Simulation summary

[HSE06 ΔSCF] model 2 of the SiO2/Si(001) interface, Si atom (bonded to 4 Si at 2.33 to 2.48 Å; 2.6 Å from the defect's centre; 3.6 Å into the Si from the interface) at interstitial H (charge -1; 2.5 Å into the Si from the interface) in a stack (remark: atoms' shifts narrowly missed their lab check; one small model of the interface; the frozen core made Si's shifts 12% too large in test molecules): Si 2p core-level binding-energy shift ΔEB from the average peak position inside the pristine silicon = -0.78 eV
[RPBE] Sb monomer on the bare TiN(111) surface with Ti termination, unreacted with the surface (remark: the same calculation in r2SCAN+rVV10 missed its lab check; the program warned about an electronic state; the slab's magnetism may be an artefact): adatom adsorption energy vs. free atom, sign chosen so that positive means bound = 4.16 eV
[DFT (r2SCAN)] N vacancy near the Si3N4/GaN interface, polar faces of GaN, 3.3 Å into the GaN from interface 2, the N face, (000-1), of GaN against Si3N4, at a site bonded to 4 Ga (remark: one site in one model; shallow levels aren't counted): stable charge state q at EF = EV (GaN) = 3 e, lowest-energy charge state with the Fermi level at the GaN CBM = 0.00 e
[r2SCAN on r2SCAN+rVV10 geometries] phosphosilicate glass with one P to eight Si (modelled as Si32P4O74), one Ar atom, at one cell's lowest site, centred 2.88 Å from the nearest atom of the undisturbed glass, closest contact Ar to O 2.95 Å (remark: not checked against measurements; the glass is a bond-switching model): incorporation energy E_inc (free-gas reference, negative means bound) = 0.12 eV
[harmonic transition-state theory on optB88-vdW//rev-vdW-DF2] decomposition step of surface-bound cyclic C(CH2CH3)CH2CH2CH2CH2CH to cyclic C(CH2CH3)CH2CH2CH2CHCH plus adsorbed H on Ru(0001) (remark: the same calculation in rev-vdW-DF2 missed its lab check on barriers): log10 kf(200 °C) in s⁻¹ = 12.1, log10 kf(300 °C) in s⁻¹ = 12.3, log10 kf(400 °C) in s⁻¹ = 12.4, log10 of the reverse rate constant in s⁻¹ at 300 °C, per site at unit coverages = 6.7, log10 of the reactive sticking coefficient at 300 °C = 0.0
[DD-PBE0 on HSE06 geometries] indium gallium zinc oxide in P2/m, substitutional Cr impurity at the Ga site (Cr_Ga), Ga and Zn ordered in rows, charge +1, spin 1, about Cs symmetry, nucleus: In with 6 O at 2.14 to 2.23 Å, 3.61 Å from the atom with the most spin, mean of 2 alike (remark: the sign means little, as η is near 1): ¹¹⁵In nuclear quadrupole coupling constant = 150 MHz
[DFT (r2SCAN)] amorphous In-Ga oxide (In:Ga = 1:1), O atom (bonded to 2 In and 1 Ga; 3.19 Å from the defect) at an O vacancy (charge 0; the missing O was bonded to 1 In and 2 Ga; nearest metals Ga at 1.6 Å, In at 1.6 Å, Ga at 2.7 Å, Ga at 3.0 Å and In at 3.2 Å) (remark: not checked against measurements; a learned potential made the glass; with the core hole its sign may differ): O 1s XPS binding energy shift (initial-state approximation) referenced to the mean of all O sites in the defect-free film = -0.34 eV, defect-induced initial-state shift in the O 1s binding energy of the same atom = 0.06 eV
[r2SCAN + spin-orbit coupling + Boltzmann transport with a constant mean free path] Al6Re in Cmcm, r2SCAN structure, axes b < a < c (remark: not checked against measurements): orbital MR (B ⊥ I, Bλ = 100 T nm, three-axis average) = 1.5 %, orbital MR (B ⊥ I, Bλ = 1000 T nm, three-axis average) = 36 %, longitudinal Lorentz-force magnetoresistance Δρ/ρ0 (three-axis mean, B × mean free path = 100 T nm) = 0.53 %, longitudinal Lorentz-force magnetoresistance Δρ/ρ0 (three-axis mean, B × mean free path = 1000 T nm) = 12 %
[B2GP-PLYP-D3(BJ)//ωB97X-D3(BJ)] splitting of a free TiCl3(OAc) molecule into neutral TiCl2(OAc) and Cl fragments (remark: not checked against measurements): bond dissociation energy D_0 = 3.40 eV
[PBE0-D3(BJ)//ωB97X-D3(BJ)] the gas-phase dissociative electron attachment e⁻ + Re(OH) → Re + OH⁻ (remark: not checked against measurements; includes a large, rough spin-orbit shift): thermochemical threshold at 0 K = 2.02 eV
[HSE06 ΔSCF on r2SCAN+rVV10 geometries] β-Si3N4(0001) surface with 6.0 NH2 and 6.0 NH groups per nm², Al atom (in CH3AlCl; bonded to C and Cl, and to 3 N of the surface) of the adsorbed product of the step N-H* + AlMe2Cl → N-AlMeCl* + CH4, coverage 0.67 per nm² (remark: its lab check passed, but had no case like this; its calibration, in a metal, may not carry over; the product may have lower forms): Al 2p3/2 XPS binding energy referred to the vacuum level of the surface before adsorption and calibrated to a single measured peak = 77.52 eV
[DFT (r2SCAN)] copper in Fm-3m, S on Cu's site at the coherent twin boundary on (111): QTAIM charge of S in the site adjacent to the fault plane = -0.75 e, distance between sulfur and its closest atom, for S on the site nearest the fault plane = 2.56 Å, Bader charge of S far from the fault = -0.75 e, dNN(S) far from the fault = 2.557 Å, V_rel (far from the fault) = 4.0 Å3
[transition-state theory with Eckart tunneling on ωB97M-V//ωB97X-D3(BJ)] gas-phase ligand exchange Cu(P(CH3)3)(acac) + AlH3 → CuH(P(CH3)3) + AlH2(acac), acac: acetylacetonate (remark: not checked against measurements; in ωB97M-V at 300 °C it's limited by collisions, so only an upper bound; overstated, as the saddle lies below the reactants): log₁₀ of the second-order rate constant (cm³ molecule⁻¹ s⁻¹) in the infinite-pressure limit at 100 °C = -9.4, log₁₀ of the second-order rate constant (cm³ molecule⁻¹ s⁻¹) in the infinite-pressure limit at 200 °C = -9.3, log₁₀ of the second-order rate constant (cm³ molecule⁻¹ s⁻¹) in the infinite-pressure limit at 300 °C = -9.3, log₁₀ of the second-order rate constant (cm³ molecule⁻¹ s⁻¹) in the infinite-pressure limit at 400 °C = -9.2
[DFT (r2SCAN)] TiSb2 in I4/mcm, r2SCAN structure: a-axis ρ₀λ figure of merit in the constant-mean-free-path approximation = 82.0 ×10⁻¹⁶ Ω m², ρ₀λ product along c (constant mean free path approximation) = 59.7 ×10⁻¹⁶ Ω m², product of bulk resistivity and electron mean free path ρ0λ (constant λ, conductivity averaged over directions) = 73.0 ×10⁻¹⁶ Ω m²
[r2SCAN on r2SCAN+rVV10 geometries] freestanding ZrO2 membrane with (010) faces and 5 cation layers, derived from the antipolar orthorhombic Pbca polymorph, indexed on a 10.1 × 5.3 × 5.1 Å cell, bare (remark: not checked against measurements): surface energy σ (mean of both faces) = 1.72 J/m^2, relative energy with the bulk monoclinic (P21/c) phase set to zero = 590.4 meV per cation, parent-crystal ΔE vs. bulk monoclinic (P21/c) = 39.8 meV per cation, vacuum-level difference ΔE_vac between the two sides (absolute value) = 0.00 eV
[DFT (PBEsol)] moly disilicide, step along [1-11] on the (110) surface, C11b structure, unreconstructed, one layer high, from the vicinal (2 1 -1) surface with terraces 5.9 Å wide, second lowest-energy edge termination in PBEsol at midway chemical potentials, whose least coordinated atom is Si with 5 neighbours, with 1 more Si atom per period than the crystal and its terraces would have, for the Si atom with 5 neighbours within 3.13 Å: displacement u⊥ from the bulk lattice site (normal to the vicinal plane, positive outwards) = 0.10 Å, mean signed deviation of bond lengths from their bulk values = 1.0 %
[r2SCAN+rVV10] Be and Ti co-doped wurtzite GaN (8.33% and 8.33% of cation sites, respectively), stress-free, one quasi-random Ga40Be4Ti4N48 cell (remark: this method missed its lab check): ion-clamped dielectric constant perpendicular to c = 5.65, ε∞ (E ∥ c) = 5.92
[ωB97M-V//ωB97X-D3(BJ)] loss of H⁻ from gaseous NHCl⁻ to give NCl (remark: not checked against measurements): ΔE of dissociation at 0 K = 3.77 eV
[r2SCAN-D4/SMD//B3LYP-D4 with no outer waters] aqueous conversion of [Ce(H3SiO4)(OH)(H2O)6]⁺ (square antiprismatic, doublet, ligand bound by 1 O, protonated at O ×3) to [Ce(H3SiO4)(OH)(H2O)4]⁺ (octahedral, doublet, ligand bound by 1 O, protonated at O ×3), balanced by liquid water; ligand, in any protonation state: silicate (remark: not checked against measurements; Ce's f orbital was held fixed, which can move it by several kJ/mol): standard Gibbs free energy change at 25 °C = 13.0 kJ mol⁻¹
[PBEsol ΔSCF on r2SCAN+rVV10 geometries] (0001) surface of α-quartz (SiO2) with 9.7 geminal silanol groups per nm², W atom (in C12H31N4W; bonded to 4 N, and to O of the surface) of reacted W(NtBu)2(NMe2)2 (turned into C12H31N4W (with H from the slab, on O)), coverage 0.70 per nm² (remark: not checked against measurements; other products may be lower; less sure for a transition metal in a compound): core-level W 4f7/2 binding-energy shift (relative to W bonded to 4 N in gaseous W(NtBu)2(NMe2)2) = 0.46 eV
[DFT (r2SCAN)] O vacancy in amorphous In–Ga–Zn–O with a cation ratio In:Ga:Zn of 1:4:1, mean over samples (remark: a learned potential made the glass; not checked against measurements): effective long-range hopping barrier with the deepest site as energy zero, charge +2 = 1.43 eV
[HSE06 ΔSCF on r2SCAN geometries] MgO in Fm-3m, P on O's site, charge -1, atom: O with 6 Mg at 2.04 to 2.19 Å, 3.1 Å from the defect (remark: such values missed their lab check): O 1s BE shift vs. pristine crystal = -0.70 eV
[DFT-LDA] polar orthorhombic (Pca21) HfO2 with uncompensated vacancies on 3.12% of the O sites, (001) film at 0% biaxial strain, Hf32O62 cell, uniform polarization reversal with oxygen crossing the cation planes, through Pbcm (remark: the same calculation in r2SCAN+rVV10 missed its lab check; real films switch at far lower fields): intrinsic coercive field from the maximum slope of the switching path, forward = 16.3 MV/cm, intrinsic Ec from the steepest slope of the path (backward) = 16.3 MV/cm
[PBE0-D3(BJ)/SMD//B3LYP-D4] aqueous cleavage of the Si-O bond of Si(CH3)2(CH2OC(O)(C(CH3)(=CH2)))-OCH2CH3 by acid hydrolysis with H3O⁺, 3 further explicit waters, etchant at 1 mol/L, associative path (remark: this method missed its lab check): free energy of activation ΔG_act (25 °C, max. rise from reactants or any prior minimum) = 69.3 kJ mol⁻¹, decadic logarithm of the Eyring–Polanyi rate per bond in s⁻¹ at 25 °C with etchant at 1 mol dm⁻³ = 0.6
[RPBE//rev-vdW-DF2] RhO(chd)* dissociation to RhO* + chd* on the (111) surface of rhodium, chd: 1,3-cyclohexadiene (remark: this method puts whole depositions too far uphill): reaction energy at infinite separation of the adsorbed species = 0.72 eV
[r2SCAN on HSE06 geometries] wurtzite ZnO in P63mc, N on O's site, charge +2, spin 1/2, about Cs symmetry, nucleus: N with 1 O at 1.36 Å and 3 Zn at 1.93 to 2.13 Å, part of the defect and with the most spin (remark: this charge is never the stable one): CQ(¹⁴N) = -5.23 MHz, net unpaired spin inside the atomic Voronoi polyhedron = 0.495 electrons
[hybrid DFT (HSE06)] nitrogen substituting for oxygen in amorphous indium gallium zinc oxide (In:Ga:Zn = 2:1:1), at an O site originally bonded to Zn at 1.92 Å, Zn at 2.02 Å, In at 2.09 Å, In at 2.15 Å, Fermi level at the conduction band minimum, against ½N2 and ½O2 (remark: a learned potential made the glass; not checked against measurements, and a related check on crystals missed; one site in one model): E_form, charge state +1 = 5.41 eV, E_form, charge state -1 = 3.71 eV
[harmonic transition-state theory on r2SCAN+rVV10//rev-vdW-DF2] SiFI2* → SiI2* + F* on the Si-terminated TaSi2(10-12) surface (remark: the same calculation in rev-vdW-DF2 missed its lab check on barriers): log10 kf(200 °C) in s⁻¹ = 6.2, log10 kf(300 °C) in s⁻¹ = 7.3, log10 kf(400 °C) in s⁻¹ = 8.1, log10 of the reverse rate constant in s⁻¹ at 300 °C, per site at unit coverages = 9.5
[ωB97M-V//ωB97X-D3(BJ)] gaseous SF, name: sulfur monofluoride: S 3p AO contribution to the excess-electron MO (optimized anion) = 91 %, F 2p AO contribution to the excess-electron MO (optimized anion) = 8 %, RMS radius of the excess-electron orbital in the relaxed anion = 1.4 Å
[ωB97X-D3(BJ)] gaseous IrH2F⁺, doublet, cation of: fluorodihydridoiridium: energy of zero-point vibrations = 0.477 eV
[HSE06 on r2SCAN geometries] amorphous In-Ga-Zn-O (In:Ga:Zn = 2:1:2), In atom (bonded to 6 O; to 5 O without the defect; 3.49 Å from the defect) at an O vacancy (charge 0; the missing O was bonded to 2 Ga and 1 Zn; nearest metals Ga at 1.4 Å, Ga at 1.7 Å, Zn at 2.0 Å, Zn at 3.0 Å and In at 3.2 Å) (remark: such values missed their lab check, which had only other elements; a learned potential made the glass): ¹¹⁵In quadrupole coupling C_Q (eQV_zz/h) = -153 MHz
[a collision-limit estimate on r2SCAN-D4//PBE0-D3(BJ)] gas-phase reaction Cu(acac)(C2H4) → Cu(acac) + C2H4, acac: acetylacetonato (remark: not checked against measurements): upper-limit estimate of log10(k∞ / s⁻¹) at T = 200 °C = -3.2, upper-limit estimate of log10(k∞ / s⁻¹) at T = 300 °C = 0.5, upper-limit estimate of log10(k∞ / s⁻¹) at T = 400 °C = 3.2